DFT results

Task: estimate the LDA result for B1 YN (ε = -4.5% along [110], all other strain components zero).
Answer: E_strain 33.87 meV/atom and uniaxial tensile stress (negative in compression) -17.86 GPa

Q: What does PET-OMat-S (machine-learned potential) give for a sheet of LaZrBr2 (+2.4% biaxial strain in its plane)?
A: The E_strain is 8.434 meV/atom and the average in-plane stress σ2D (+ tensile, − compressive) is 1.617 N/m.

Task: estimate the rev-vdW-DF2 result for hexagonal BN (-0.8% [11-20] uniaxial strain).
Answer: E_strain 1.570 meV/atom and uniaxial tensile stress (negative in compression) -6.824 GPa

Q: What does PET-OMat-S (machine-learned potential) give for defect pyrochlore CsW2O6 (biaxial ε∥ = -2%, (001) plane)?
A: The E_strain is 9.550 meV/atom and the ⟨σ∥⟩ (tension positive) is -4.862 GPa.

Task: estimate the GFN1-xTB (tight binding) result for Co2NiSi6 [P-3m1] (biaxial ε∥ = -1%, (0001) plane).
Answer: E_strain 1.899 meV/atom and ⟨σ∥⟩ (tension positive) -2.373 GPa

Q: What does PBEsol give for wurtzite MgO (biaxial ε∥ = -3%, (11-20) plane)?
A: The E_strain is 7.971 meV/atom and the ⟨σ∥⟩ (tension positive) is -2.967 GPa.

Task: estimate the PET-OMat-S (machine-learned potential) result for Ti6GaPb [P-6m2] (+3% [11-20] uniaxial strain).
Answer: E_strain 0.729 meV/atom and uniaxial tensile stress (negative in compression) 0.648 GPa

Q: What does PET-OMAD-S (machine-learned potential) give for PbGeO3 [Cm] (+1% [100] uniaxial strain)?
A: The E_strain is 0.121 meV/atom and the uniaxial tensile stress (negative in compression) is 0.252 GPa.

Task: estimate the AM05 result for Cu2O [Pn-3m] (+2.4% biaxial strain in the (001) plane, other dimensions held).
Answer: E_strain 11.87 meV/atom and ⟨σ∥⟩ (tension positive) 5.699 GPa

Q: What does GFN1-xTB (tight binding) give for zinc-blende InP [F-43m] (-0.5% uniaxial strain along [110])?
A: The E_strain is 0.142 meV/atom and the uniaxial tensile stress (negative in compression) is -0.359 GPa.

Task: estimate the PET-OMAD-S (machine-learned potential) result for Ta2O5 [Cmmm] (-0.8% biaxial strain in the (001) plane).
Answer: E_strain 3.239 meV/atom and ⟨σ∥⟩ (tension positive) -4.797 GPa

Q: What does PBEsol give for In2GaAlO6 [R3] (+0.5% biaxial strain in the (11-20) plane)?
A: The E_strain is 0.423 meV/atom and the ⟨σ∥⟩ (tension positive) is 1.499 GPa.

Q: What does SevenNet-l3i5 (machine-learned potential) give for ordered Sn0.5Si0.5O2 [C2] (+3% biaxial (100) strain at constant perpendicular cell length)?
A: The E_strain is 5.386 meV/atom and the ⟨σ∥⟩ (tension positive) is 1.500 GPa.

Task: estimate the PET-OMat-S (machine-learned potential) result for hcp Zn [P63/mmc] (+2% uniaxial strain along [0001], other dimensions held) (remark: doubtful: it relaxed to a cell whose proportions differ from the given one's by over 8%).
Answer: E_strain 1.047 meV/atom and uniaxial tensile stress (negative in compression) 1.055 GPa

Task: estimate the PBEsol result for BaAg2SnS4 [I222] (+0.5% biaxial strain in the (001) plane).
Answer: E_strain 0.284 meV/atom and ⟨σ∥⟩ (tension positive) 0.421 GPa

Q: What does PBEsol give for R8 Si [R-3] (biaxial ε∥ = +0.5%, (0001) plane)?
A: The E_strain is 0.516 meV/atom and the ⟨σ∥⟩ (tension positive) is 0.996 GPa.